[SOGGA] Pt3RhAl4 (Im-3m): density of states within about 0.4 eV of the Fermi energy = 0.454 states/eV per atom, max. Γ phonon freq. (computed cell) = 308.1 cm^-1
[DFT-HSE06] TiPdGe (P6̄2m), Pb_Ge defect (next to 6 Pd and 3 Ti), with 11.1% lead (remark: doubtful: the average over energy may be far from the value at the Fermi level itself, and can even change the other way): density of states within about 0.4 eV of the Fermi energy = 0.367 states/eV per atom
[DFT-r2SCAN] (110) HfTiMnRh surface (P4mm), 8.7-Å-thick slab (remark: doubtful): density of states within about 0.2 eV of the Fermi energy = 0.625 states/eV per atom, spin polarisation in the vicinity of the Fermi level = -26.89 %, largest local magnetic moment (spin contribution) = 3.472 μ_B
[DFT-PBEsol] UPb₂TeO₈ (P2₁/c): E_f = -1.83 eV/atom
[DFT-PBEsol] (010) Zr₃Zn₄In₂ surface (C2/m), 6.6-Å-thick slab: electron work function = 4.49 eV
[DFT (LDA)] TaSiP, (100)-oriented slab, thickness ≈ 8 Å, indices referred to the ordered cell, V substituted for the outermost Ta: net spin moment = 0.00 μB/atom
[DFT-r2SCAN] Mg₄YPt₂ (P4₂/mnm), Bᵢ⁰ defect, calculated in a cell of 28 atoms: density of states within about 0.4 eV of the Fermi energy = 0.466 states/eV per atom
[DFT-HSE06] Ta₂Co (I4/mcm), Ni_Co defect, 1 out of 8: density of states within about 0.4 eV of the Fermi energy = 0.651 states/eV per atom
[DFT-HSE06] PdNi4, (110) film, about 8 Å thick ({210} on the underlying cubic axes), with Pt for the outermost Ni: density of states within about 0.2 eV of the Fermi energy = 0.266 states/eV per atom, spin polarisation in the vicinity of the Fermi level = -4.97 %, largest local magnetic moment (spin contribution) = 1.369 μ_B
[DFT-HSE06] Sr₄N₂BrI (R3̄m), O_N defect, 1 out of 8: theoretical widest DOS gap near the Fermi level E_F = 2.498 eV, theoretical E_gap (HOMO-LUMO) = 0.000 eV
[HISS] (100) MgZnO₂ surface (P4̄m2), 11.3-Å-thick slab: ionization energy = 7.14 eV
[HSE12] InGeTe (R3̄m): theoretical E_gap (HOMO-LUMO) = 0.098 eV
[TASK] SnTeS4 (Pmn21), sheet, 1 layer: hole effective mass m_h* harmonically averaged over directions = 0.563 m_e
[HSE03+SOC] Nb₂AlC MAX phase (P6₃/mmc), Pb_Al defect, 1 out of 8: density of states within about 0.4 eV of the Fermi energy = 0.324 states/eV per atom
[DFT-r2SCAN] Ru₂TaNbC₃ (P1̄): mean separation ⟨d⟩ between niobium and its 5 closest neighbors = 2.232 Å
[MACE-MPA-0 (machine-learned potential)] KLuO₂ (P6₃/mmc) (remark: without LO-TO splitting): maximum zone-center phonon frequency (no LO-TO splitting) = 518 cm^-1